Computed values

monoclinic ZrPtP2Br2 (Pm, No. 6) | PBE+D3(BJ) | mean first-shell distance at the Br site 2.669 Å